Formula; Symmetry; System; Functional; Remark; Result
intermetallic AgCuSn4; P4/mmm; -; DFT (r2SCAN); -; density of states within about 0.2 eV of the Fermi energy 0.443 states/eV per atom
intermetallic Ni5Al3; Cmmm; -; DFT-PBEsol; -; density of states within about 0.2 eV of the Fermi energy 0.488 states/eV per atom
TaIrGe; P-62m; -; DFT-PBEsol; -; "density of states within about 0.2 eV of the Fermi energy 0.808 states/eV per atom; Hill-averaged shear modulus G_H 86.96 GPa; Hill-averaged Young's modulus 234.1 GPa; elastic stiffness c11 373.7 GPa; elastic stiffness c12 196.0 GPa; elastic stiffness c13 205.2 GPa"
Ge2Sn4SiC; Amm2; uniaxial strain ε = +0.8% along [100]; hybrid DFT (HSE06); -; "density of states within about 0.2 eV of the Fermi energy 0.105 states/eV per atom; strain energy per atom 0.387 meV/atom; uniaxial stress (tension positive) 0.585 GPa"
Pd2PtAl; P4/mmm; -; MS-B86bl; -; "density of states within about 0.2 eV of the Fermi energy 0.447 states/eV per atom; average Fermi velocity 7.065 10⁵ m/s"
TaHf2Se4Te2; C2/m; -; r²SCAN+D3(BJ); doubtful; density of states within about 0.2 eV of the Fermi energy 0.339 states/eV per atom
titanium aluminum nitride (Ti6Al2N); P-3m1; -; HSE12s; -; density of states within about 0.2 eV of the Fermi energy 0.719 states/eV per atom
barium strontium fluoride (BaSrF2); R-3m; (0001) biaxial strain, ε_∥ = +3%, ε_⊥ = 0; BLYP; -; "density of states within about 0.2 eV of the Fermi energy 0.241 states/eV per atom; average Fermi velocity 2.996 10⁵ m/s; strain energy per atom 12.79 meV/atom; mean in-plane stress (negative in compression) 2.215 GPa"
tantalum tungsten zirconium carbide (Ta2WZrC4); Cmmm; -; LAK; -; density of states within about 0.2 eV of the Fermi energy 0.283 states/eV per atom
TaHf3CN3; P3m1; -; DFT-PBEsol; -; "density of states within about 0.2 eV of the Fermi energy 0.227 states/eV per atom; Hill-averaged shear modulus G_H 167.8 GPa; Hill-averaged Young's modulus 420.6 GPa; elastic stiffness c11 551.1 GPa; elastic stiffness c12 158.4 GPa; elastic stiffness c13 140.0 GPa"
In5PBi2Sb2; R3m; at the lattice parameters of Ga5PBi2Sb2; DFT (LDA); -; density of states within about 0.2 eV of the Fermi energy 0.062 states/eV per atom
MoTiSiGe3; C2; -; hybrid DFT (HSE06); -; density of states within about 0.2 eV of the Fermi energy 0.268 states/eV per atom